MgZnHg4S6 (space group Cm) | PET-OMat-S+D3(BJ) (machine-learned potential) | cell volume per atom: 24.1 A^3/atom
BaAl2In2O7 (space group P6_3/m), under an applied pressure of 4.5 GPa | AM05 | cell volume per atom: 13.6 A^3/atom
indium monoselenide (space group I4/mmm), (110) in-plane biaxial strain of -1% | DFT-PBEsol | cell volume per atom: 23.9 A^3/atom
MnTeS2 (space group R-3m), (0001) in-plane biaxial strain of +2% | CHGNet 0.3.0 (machine-learned potential) | cell volume per atom: 19.7 A^3/atom
Li10SiP2Se12 (space group P4_2mc) | DFT-HSE06 | cell volume per atom: 22.5 A^3/atom
C12H12N2Se2 (space group P-1), at 3 GPa | r²SCAN+rVV10 | cell volume per atom: 9.0 A^3/atom
CoWAs2 (space group P6_3/mmc) | HSE12s | cell volume per atom: 14.6 A^3/atom
MgBeSi2As4 (space group I-4), -2% biaxial strain in the (001) plane | LAK | cell volume per atom: 21.2 A^3/atom
Al8AsPS4 (space group Amm2) | DFT-r2SCAN | cell volume per atom: 20.5 A^3/atom
Si3Ge5 (space group P-43m) | SCAN | cell volume per atom: 21.6 A^3/atom
Mn3Fe2Ni (space group P3m1) | DFT-PBEsol | cell volume per atom: 10.3 A^3/atom
Cu4Cd2SnSiS2Se6 (space group Cm), uniaxially strained by +3% along [001] | DFT-PBEsol | cell volume per atom: 22.4 A^3/atom